Calculated properties

formula; method; remark; segregation energy, E_seg, with respect to the most stable bulk site in Ru (negative for attraction) [eV]
In diffusion along the (11-22)[1-100] symmetric tilt grain boundary in hcp Ru; DFT (r2SCAN); this method missed its lab check; -0.59